DFT results

The bound He–vacancy pair, with the vacancy on the Os site, in cubic OsAl (space group Pm-3m, No. 221) (He next to 8 Al and 6 Os) was studied in r²SCAN+rVV10 on rescaled r²SCAN geometries (remark: not checked against measurements), where its binding energy of interstitial He to the vacancy (positive if they attract, without zero-point energy) equals 3.46 eV and its binding energy of interstitial He to the vacancy (positive if they attract, with zero-point energy from r2SCAN) equals 3.47 eV. He trapped at a vacancy of Al in Ni3Al (space group Pm-3m) (He next to 12 Ni) was studied in r²SCAN+rVV10 on rescaled r²SCAN geometries (remark: not checked against measurements; run without spin, though r2SCAN would give the crystal moments), where its binding energy of interstitial He to the vacancy (positive if they attract, without zero-point energy) equals 2.77 eV and its binding energy of interstitial He to the vacancy (positive if they attract, with zero-point energy from r2SCAN) equals 2.75 eV. The bound He–vacancy pair, with the vacancy on the Si site, in hexagonal Pd2Si (space group P-62m, No. 189) (the lowest of the inequivalent Si sites, He next to 9 Pd) was studied in r²SCAN+rVV10 on rescaled r²SCAN geometries (remark: not checked against measurements), where its binding energy of interstitial He to the vacancy (positive if they attract, without zero-point energy) equals 1.11 eV and its binding energy of interstitial He to the vacancy (positive if they attract, with zero-point energy from r2SCAN) equals 1.13 eV. Within r2SCAN, He trapped at a vacancy of Al in ScAl (space group Pm-3m) (He next to 8 Sc and 6 Al) (remark: not checked against measurements) is found to have a binding energy of interstitial He to the vacancy (positive if they attract, without zero-point energy) of 1.42 eV and a binding energy of interstitial He to the vacancy (positive if they attract, with zero-point energy) of 1.48 eV.